ordered Hf0.75Ti0.25C (Cmmm), neutral point defect V_Hf (site 1 of 2), 32-atom simulation cell, with respect to the elemental phases; BLYP (remark: doubtful: it includes the strain energy of another functional's geometry); formation enthalpy 8.21 eV
Al4TaTi (Amm2), (010) surface plane, 7.7 Å slab; LDA; ⟨dNN⟩ 2.708 Å; slab thickness between the outermost nuclei 6.132 Å; shortest interatomic distance 2.650 Å
rock-salt ZrN (Fm-3m), (110) surface, 11.4 Å film; PET-OMAD-S (machine-learned potential); surface energy γ 2.84 J/m2
Nb3C2 (P4/mbm); r²SCAN; calculated energy gap 0.00 eV